DFT results

crystal; case; functional; remark; stable charge with the Fermi level at the VBM of amorphous Al2O3 [e]; stable charge with the Fermi level at the CBM of amorphous Al2O3 [e]
O vacancy decorated with H and F near the interface of amorphous Al₂O₃ on amorphous SiO₂; 0.6 Å into the a-Al₂O₃ from interface 1; TASK; "one site in one model; shallow levels aren't counted; includes a wider rearrangement of the stack"; 2; 0.00